Simulation summary

Q: What does GGA-PBE give for Cu3CdTi4O12 (Im-3) (remark: in its own antiferromagnetic order)?
A: The net magnetic moment is 0.00 μB per atom.

Task: estimate the GGA-PBEsol result for B35 FeGe (remark: in its own antiferromagnetic order).
Answer: net magnetic moment 0.00 μB per atom
Measurements on FeGe (B20, P213) find a saturation moment per atom of 0.5 μB (bulk, field-saturated helimagnet).

Q: What does r2SCANh give for rutile MnF2 (P42/mnm) (remark: in its own antiferromagnetic order)?
A: The net magnetic moment is 0.00 μB per atom.

Task: estimate the PBE+D3 result for green phase BaGd$_{2}$CuO$_{5}$ (remark: in its own antiferromagnetic order).
Answer: net magnetic moment 0.00 μB per atom

Task: estimate the revPBE+D3 result for YGa (Cmcm, no. 63).
Answer: net magnetic moment 0.00 μB per atom

Q: What does BEEF-vdW give for beta-Mo$_{2}$N?
A: The net magnetic moment is 0.00 μB per atom.

Task: estimate the B3LYP result for Gd$_{2}$CuO$_{4}$ (I4/mmm, no. 139) (remark: in its own antiferromagnetic order).
Answer: net magnetic moment 0.00 μB per atom

Q: What does r2SCAN+D3 give for orthorhombic YFeO$_{3}$ (Pnma, no. 62) (remark: in its own antiferromagnetic order)?
A: The net magnetic moment is 0.00 μB per atom.